First-principles data

Q: What does GGA-PBEsol give for Fe3Co4Ni5 (P4/mmm, #123)?
A: The lattice constant a is 3.490 Å, the lattice constant c is 10.51 Å, the density is 9.041 g/cm³ and the mean distance to the nearest neighbour is 2.463 Å.